compound  space group  theory  result
intermetallic Ti4CoNi  P4/mmm  r2SCAN  unscreened intraband plasma energy 4.14 eV; lowest principal unscreened plasma frequency 3.40 eV; energy of the lowest plasmon mode 16.19 eV; solar absorptivity of the opaque material 40 %; daylight transmission at 10 nm thickness 18 %; spectral width of the indefinite-permittivity range 0.00 eV
VAu3  P4/mmm  r2SCAN  unscreened intraband plasma energy 4.76 eV; lowest principal unscreened plasma frequency 4.05 eV; energy of the lowest plasmon mode 10.88 eV; quasi-static Q_LSPR (−ε_1/ε_2) at 633 nm 0.17; solar absorptivity of the opaque material 38 %; daylight transmission at 10 nm thickness 20 %
Ta5GaP2  I4/mcm  r2SCAN  unscreened intraband plasma energy 4.35 eV; energy of the lowest plasmon mode 21.27 eV; solar absorptivity of the opaque material 41 %; daylight transmission at 10 nm thickness 21 %; spectral width of the indefinite-permittivity range 0.00 eV; average interband ε₂ between 800 and 2500 nm 39
Sc2IO6  P42/mnm  r2SCAN  unscreened intraband plasma energy 1.83 eV; lowest principal unscreened plasma frequency 1.29 eV; energy of the lowest plasmon mode 0.97 eV; photon-energy span of the clear window above the plasmon 1.65 eV; solar absorptivity of the opaque material 80 %; daylight transmission at 10 nm thickness 90 %
intermetallic LaNiAl11  C2/m  r2SCAN  unscreened intraband plasma energy 5.91 eV; lowest principal unscreened plasma frequency 4.93 eV; energy of the lowest plasmon mode 14.94 eV; quasi-static Q_LSPR (−ε_1/ε_2) at 633 nm 0.90; solar absorptivity of the opaque material 21 %; daylight transmission at 10 nm thickness 13 %
PtAlTe4  C2/m  r2SCAN+rVV10  unscreened intraband plasma energy 3.14 eV; lowest principal unscreened plasma frequency 2.57 eV; energy of the lowest plasmon mode 17.92 eV; solar absorptivity of the opaque material 48 %; daylight transmission at 10 nm thickness 21 %; spectral width of the indefinite-permittivity range 0.00 eV
Ta6RuRh  I4/mmm  r2SCAN  unscreened intraband plasma energy 4.80 eV; lowest principal unscreened plasma frequency 3.87 eV; energy of the lowest plasmon mode 22.34 eV; quasi-static Q_LSPR (−ε_1/ε_2) at 633 nm 0.27; solar absorptivity of the opaque material 35 %; daylight transmission at 10 nm thickness 20 %
Ti4CSb2N  P-3m1  r2SCAN  unscreened intraband plasma energy 4.41 eV; lowest principal unscreened plasma frequency 3.37 eV; energy of the lowest plasmon mode 16.73 eV; quasi-static Q_LSPR (−ε_1/ε_2) at 633 nm 0.19; solar absorptivity of the opaque material 42 %; daylight transmission at 10 nm thickness 29 %
Sc2GaSb  Cmcm  r2SCAN  unscreened intraband plasma energy 2.47 eV; lowest principal unscreened plasma frequency 1.55 eV; energy of the lowest plasmon mode 15.07 eV; solar absorptivity of the opaque material 52 %; daylight transmission at 10 nm thickness 28 %; spectral width of the indefinite-permittivity range 0.00 eV
Al3Cu2CoZr2Hf  Amm2  r2SCAN  unscreened intraband plasma energy 2.71 eV; lowest principal unscreened plasma frequency 2.31 eV; energy of the lowest plasmon mode 16.22 eV; solar absorptivity of the opaque material 45 %; daylight transmission at 10 nm thickness 23 %; spectral width of the indefinite-permittivity range 0.00 eV
intermetallic Fe3Ga  Pm-3n  r2SCAN  unscreened intraband plasma energy 6.19 eV; energy of the lowest plasmon mode 19.04 eV; quasi-static Q_LSPR (−ε_1/ε_2) at 633 nm 0.37; solar absorptivity of the opaque material 35 %; daylight transmission at 10 nm thickness 23 %; average interband ε₂ between 800 and 2500 nm 26
Ce2Zn5Pb  Cmcm  r2SCAN  unscreened intraband plasma energy 2.40 eV; lowest principal unscreened plasma frequency 1.41 eV; energy of the lowest plasmon mode 12.52 eV; quasi-static Q_LSPR (−ε_1/ε_2) at 633 nm 0.05; solar absorptivity of the opaque material 44 %; daylight transmission at 10 nm thickness 25 %
YNi2GeP  I4mm  r2SCAN  unscreened intraband plasma energy 4.73 eV; lowest principal unscreened plasma frequency 4.15 eV; energy of the lowest plasmon mode 17.61 eV; solar absorptivity of the opaque material 48 %; daylight transmission at 10 nm thickness 32 %; spectral width of the indefinite-permittivity range 0.00 eV
intermetallic YMg6Ag4  P-6m2  r2SCAN  unscreened intraband plasma energy 5.37 eV; lowest principal unscreened plasma frequency 4.71 eV; energy of the lowest plasmon mode 10.34 eV; quasi-static Q_LSPR (−ε_1/ε_2) at 633 nm 0.72; solar absorptivity of the opaque material 25 %; daylight transmission at 10 nm thickness 28 %
strontium tin silicide Sr4SnSi3  Pmm2  r2SCAN  unscreened intraband plasma energy 2.25 eV; lowest principal unscreened plasma frequency 1.08 eV; energy of the lowest plasmon mode 11.86 eV; solar absorptivity of the opaque material 63 %; daylight transmission at 10 nm thickness 30 %; spectral width of the indefinite-permittivity range 0.00 eV
intermetallic HfZrFeNi  F-43m  r2SCAN  unscreened intraband plasma energy 4.27 eV; energy of the lowest plasmon mode 17.16 eV; solar absorptivity of the opaque material 43 %; daylight transmission at 10 nm thickness 26 %; average interband ε₂ between 800 and 2500 nm 33